According to hybrid DFT (HSE06), LuBiB2O6 (No. 14) has a calculated bandgap of 3.73 eV.
At the DFT (r2SCAN) level, MnO(OH) (Pnma) shows a magnetic moment of 0.00 μB per atom.